Computed values

Calculations on Ca2VO3(AsO4) (Cm) with r²SCAN yield a formation energy per atom of -2.65 eV/atom.
Calculations on Ga4SnO7 (Pmn21) with r²SCAN yield a formation energy per atom of -1.88 eV/atom.